crystal; symmetry; system; functional; remark; ⁹¹Zr anisotropic hyperfine coupling constant b (A∥ = a + 2b) [MHz]
monoclinic ZrO2; P21/c; Sr on Zr's site, charge -1, spin 1/2, about C1 symmetry, nucleus: Zr with 7 O at 2.05 to 2.26 Å, 6.83 Å from the atom with the most spin; r²SCAN on HSE06 geometries; "this charge is never the stable one; the isotropic part lacks core polarization; in a test radical the isotropic part was over 25% off the all-electron value"; -0.34